Computed values

## amorphous InGaZnO4 (a-InGaZnO4), O atom (bonded to 2 Ga and 1 Zn at 1.88 to 1.94 Å), pristine structure from quench run 3
r2SCAN meta-GGA results
remark: such values missed their lab check; a learned potential made the glass
¹⁷O quadrupolar coupling constant C_Q: 5.26 MHz
η_Q: 0.49